[r2SCAN+D4] LuCl₃ (Pnma, #62): energy of formation = -2.55 eV per atom [measured: LuCl3 (C2/m): formation enthalpy = -226 kcal/mol (298 K, critical evaluation of experiments)]